According to RPBE ΔSCF on r2SCAN+rVV10 geometries, a C atom (in C13H17HfO; bonded to 3 H and C; C-C 1.47 Å) of reacted Hf(MeCp)2Me(OMe) (split into C13H17HfO (on Ru) and CH3 (on Ru)) on bare Ru(0001) surface (coverage = 0.63/nm2) (remark: its lab check passed, but had no case like this; other products may be lower) has a core-level C 1s binding energy (from the Fermi level, calibrated to one measured line) of 284.71 eV.
At the HSE06 ΔSCF on r2SCAN+rVV10 geometries level, a C atom (bonded to 3 H and C; one of 8 alike) of intact adsorbed Hf(OiPr)4 on (101) face of alpha-cristobalite SiO₂ carrying 4.9 hydroxyls per square nanometre as single silanols (coverage = 0.61/nm2) (remark: its lab check passed, but had no case like this; at best metastable, as a reacted form is lower) shows a core-level C 1s binding energy (from the vacuum level of the adsorbate-free surface, calibrated to one measured line) of 289.98 eV.
According to PBEsol ΔSCF on r2SCAN+rVV10 geometries, a C atom (bonded to 2 H and C, and to Hf of the surface; one of 2 alike) of intact adsorbed C2H4 on clean m-HfO₂(1̄11) (coverage = 0.76/nm2) (remark: its lab check passed, but had no case like this) has a core-level C 1s binding energy (from the vacuum level of the adsorbate-free surface, calibrated to one measured line) of 290.10 eV.
According to RPBE ΔSCF on r2SCAN+rVV10 geometries, a C atom (in C6H16N, which has no bond to the surface; bonded to 2 H, N and C; one of 3 alike) of reacted NEt3 (turned into C6H16N (with H from the slab, with no bond to the surface)) on (111) face of TiN with a full O adlayer, one-third H-capped, occupying the positions of the missing next N layer (coverage = 1.08/nm2) (remark: its lab check passed, but had no case like this; an idealized termination; other products may be lower; the hole is probably overscreened in this small cell; a charge-transfer final state, so the main line may lie higher) has a core-level C 1s binding energy (from the Fermi level, calibrated to one measured line) of 287.71 eV.